DFT results

With DD-PBE0 on HSE06 geometries, we obtain for Mn on Ga's site in wurtzite GaN (P63mc) (charge +2, spin 1, about C3v symmetry, nucleus: Ga with 4 N at 1.94 to 1.96 Å, 5.53 Å from the atom with the most spin, mean of 3 alike) (remark: the isotropic part lacks core polarization) an isotropic ⁶⁹Ga hyperfine coupling a of 1.89 MHz and an axial ⁶⁹Ga hyperfine coupling b (A∥ = a + 2b) of 0.14 MHz.